Calculated properties

freestanding (001)-oriented monoclinic ZrO<sub>2</sub> (P21/c) thin film with a thickness of 6 cation layers, dopants in the second cation layer: 1 Zn for Zr and 1 O vacancy in a bare 2×1 cell of 54 Å²
functional: r²SCAN on r²SCAN+rVV10 geometries
remark: the same calculation in r2SCAN+rVV10 missed its lab check; the doped film is only metastable with the dopants in the middle
segregation energy from the film's middle (negative if favorable): -0.597 eV per Zn